Computed values

rev-vdW-DF2 gives adsorbed CH$_{3}$CH$_{2}$CH on Ru(10-15) a shortest bond from adsorbate C to surface Ru of 2.04 Å, a longest C-H bond length within the adsorbate of 1.11 Å and a longest C-C bond length within the adsorbate of 1.54 Å.